First-principles data

ordered Mg$_{1.5}$Cd$_{0.5}$Rh$_2$Ge (Cm) / GGA-PBEsol (remark: doubtful: the cell and its end members may not have kept one structure) / enthalpy of mixing ΔH$_{mix}$ from the Immm end members Mg$_2$Rh$_2$Ge and Cd$_2$Rh$_2$Ge: -2.592 meV/atom